Computed values

| compound | system | theory | remark | result |
|---|---|---|---|---|
| amorphous 5:1:6 indium-gallium-zinc oxide | O atom (bonded to 1 In and 3 Zn; 3.86 Å from the defect) at interstitial H (charge -1; as H on metal; nearest metals Zn at 1.9 Å, In at 2.0 Å, In at 2.2 Å, Zn at 3.2 Å and Ga at 3.3 Å) | r2SCAN meta-GGA | such values missed their lab check; a learned potential made the glass; usually not the lowest form at this charge | ¹⁷O quadrupole coupling C_Q (eQV_zz/h) -2.56 MHz; electric field gradient asymmetry parameter 0.48 |
| In-Ga-O in the amorphous phase (In:Ga at. ratio 1:1) | Ga atom (bonded to 4 O; 3.23 Å from the defect) at an O vacancy (charge 0; the missing O was bonded to 2 In and 1 Ga; nearest metals Ga at 1.5 Å, In at 1.7 Å, In at 2.7 Å, Ga at 3.1 Å and Ga at 3.2 Å) | r2SCAN meta-GGA | such values missed their lab check; a learned potential made the glass | quadrupole interaction constant C_Q of the ⁷¹Ga nucleus 20.3 MHz; electric field gradient asymmetry parameter 0.47 |
| amorphous RuO$_{2}$ film on Ru(0001) bearing 3.8 OH/nm² (model of the native oxide on Ru) | reaction O-[C3H9Si]* + Hf(NMe2)4 → O-Hf(NMe2)3* + [C3H9Si]NMe2 (Hf(NMe2)4 = tetrakis(dimethylamido)hafnium) at a full inhibitor layer of (dimethylamino)trimethylsilane (bound by SiMe3(NMe2) + H* → SiC3H9* + C2H7N; 2.5 per nm²), less one molecule per cell,, in-plane cell area 1.57 nm² | r2SCAN+rVV10 | not checked against measurements; from a constrained structure, not a true saddle; one patch of a glass that a learned potential made; other bonds change too; the top may be a constrained point on the way into the layer | apparent barrier (transition state vs. separated reactants) 1.42 eV |
| gas-phase dissociation SnMe3(OH)⁺ → SnMe3⁺ + OH | - | ωB97M-V//ωB97X-D3(BJ) | not checked against measurements | dissociation energy D_0 1.53 eV |